Simulation summary

W2Nb3 (Fmmm)
functional: PET-MAD-S 1.6 (machine-learned potential)
bulk modulus: 150 GPa

PdFeCoNi (Pmm2)
functional: MACE-MPA-0 (machine-learned potential)
bulk modulus: 164 GPa

HfWTi$_{2}$O$_{8}$ (Cmmm, No. 65)
functional: DFT-PBEsol
remark: doubtful
bulk modulus: 227 GPa

Ta2VC2Si (I4mm)
functional: MACE-MPA-0 (machine-learned potential)
bulk modulus: 236 GPa

Cd$_{2}$ZnS$_{3}$ (I$\bar{4}$m2, No. 119)
functional: PW91
bulk modulus: 61 GPa

CrNbCN (P4/mmm)
functional: MACE-MPA-0 (machine-learned potential)
remark: not the ground state
bulk modulus: 210 GPa

S (Pm-3m)
functional: PET-MAD-S 1.6 (machine-learned potential)
bulk modulus: 81 GPa
lab value: S (orthorhombic, Fddd): bulk modulus 7.7 GPa

CaZnAsI (R3m)
functional: PET-MAD-S 1.6+D3(BJ) (machine-learned potential)
remark: doubtful: it relaxed to a cell whose proportions differ from the given one's by over 8%
bulk modulus: 29 GPa

ZrW (Cmmm, No. 65)
functional: EAM (force field)
bulk modulus: 171 GPa

ordered LaCl$_{1.5}$I$_{1.5}$ (Amm2, No. 38)
functional: optB88-vdW
bulk modulus: 27 GPa

β-GaN
functional: DFT-PBE
bulk modulus: 172 GPa
lab value: GaN (hexagonal, P63mc): bulk modulus 188 GPa

alpha-Sn (Fd-3m)
functional: DFT-PBE
bulk modulus: 36 GPa
lab value: bulk modulus 42.5 GPa (semiconducting form)